PBE run on CoZnAl (#216) finished: formation energy = -0.02 eV/atom
LAK run on Pb2ZrRuO6 (#123) (remark: doubtful: it includes the strain energy of another functional's geometry) finished: formation energy = -2.03 eV/atom
PBEsol run on PdNi3Ge4 (#6) finished: formation energy = -0.39 eV/atom
LDA run on TiMoCo (#46) finished: formation energy = -0.24 eV/atom